Computed values

We ran r²SCAN on dissolved Mn in Ta2N in P-31m (rich limits set by the pure elements or spontaneous vacancies, ignoring other compounds) (remark: this method missed its lab check) and found that its equilibrium activation energy of diffusion by Ta vacancies, from its most stable site (Ta-rich) is 5.86 eV and its equilibrium activation energy of diffusion by Ta vacancies, from its most stable site (N-rich) is 4.32 eV.

When dissolved Ag in Ta2C in P-3m1 (chemical potentials bounded by the elemental phases or spontaneous vacancy formation, competing compounds not considered) is calculated with r²SCAN (remark: this method missed its lab check), the equilibrium activation energy of diffusion by Ta vacancies, from its most stable site (Ta-rich) is 8.03 eV and the equilibrium activation energy of diffusion by Ta vacancies, from its most stable site (C-rich) is 6.93 eV.

When dissolved Ni in Ta4N3 in I4/mmm (ordered alloy, μ at each rich limit fixed by the pure element or where vacancies form spontaneously, secondary phases not included) is calculated with r²SCAN (remark: this method missed its lab check), the equilibrium activation energy of diffusion by Ta vacancies, from its most stable site (Ta-rich) is 4.29 eV and the equilibrium activation energy of diffusion by Ta vacancies, from its most stable site (N-rich) is 4.01 eV.

When dissolved Mn in TaSi2 in P6_222 (chemical potentials bounded by the elemental phases or spontaneous vacancy formation, competing compounds not considered) is calculated with PBEsol on r²SCAN geometries (remark: the same calculation in r2SCAN missed its lab check; this route is in doubt), the equilibrium activation energy of diffusion by Ta vacancies, from its most stable site (Ta-rich) is 9.54 eV and the equilibrium activation energy of diffusion by Ta vacancies, from its most stable site (Si-rich) is 7.06 eV.

We ran optB86b-vdW on r²SCAN geometries on dissolved Ag in TaN in P-6m2 (chemical potentials bounded by the elemental phases or spontaneous vacancy formation, competing compounds not considered) (remark: the same calculation in r2SCAN missed its lab check) and found that its equilibrium activation energy of diffusion by Ta vacancies, from its most stable site (Ta-rich) is 6.10 eV and its equilibrium activation energy of diffusion by Ta vacancies, from its most stable site (N-rich) is 3.43 eV.

When dissolved Ru in TaC in Fm-3m (chemical potentials bounded by the elemental phases or spontaneous vacancy formation, competing compounds not considered) is calculated with optB86b-vdW on r²SCAN geometries (remark: the same calculation in r2SCAN missed its lab check), the equilibrium activation energy of diffusion by Ta vacancies, from its most stable site (Ta-rich) is 7.65 eV, the equilibrium activation energy of diffusion by C vacancies, from its most stable site (Ta-rich) is 5.07 eV, the equilibrium activation energy of diffusion by Ta vacancies, from its most stable site (C-rich) is 7.05 eV and the equilibrium activation energy of diffusion by C vacancies, from its most stable site (C-rich) is 6.86 eV.